At the DFT-PBE level, AgIn2 (I4/mmm) (started as I4/mmm) shows a density of states within about 0.2 eV of the Fermi level of 0.435 states/eV per atom and a mean Fermi velocity of 11.46 10⁵ m/s.
According to DFT-PBEsol, hexagonal CaHgP (P-62m) has a density of states within about 0.2 eV of the Fermi level of 0.382 states/eV per atom.
According to DFT (LDA), rhombohedral PbHgSeTe (R3m) (P = 1 GPa) has a density of states within about 0.2 eV of the Fermi level of 0.295 states/eV per atom and a mean Fermi velocity of 6.575 10⁵ m/s.
At the r2SCAN+D3(BJ)-ATM level, monoclinic LaVS4 (P2/m) shows a density of states within about 0.2 eV of the Fermi level of 0.182 states/eV per atom, a spin polarisation near the Fermi level of 78.97 % and a largest spin moment on one atom of 1.570 μB.
According to rev-vdW-DF2, Mo3S4Se2 (P3m1) has a density of states within about 0.2 eV of the Fermi level of 0.386 states/eV per atom.
According to DFT-PBEsol, orthorhombic Sb2TiScO6 (Pmm2) has a density of states within about 0.2 eV of the Fermi level of 0.266 states/eV per atom, a spin polarisation near the Fermi level of 54.53 % and a largest spin moment on one atom of 0.366 μB.
At the DFT-PBEsol level, TaVCN (R3m) (on the lattice of TaNbCN) shows a density of states within about 0.2 eV of the Fermi level of 0.496 states/eV per atom and a mean Fermi velocity of 4.120 10⁵ m/s.
At the PW91 level, rhombohedral Sb (R-3m) (biaxially strained by +1.5% in the (0001) plane) (remark: doubtful) shows a density of states within about 0.2 eV of the Fermi level of 0.080 states/eV per atom.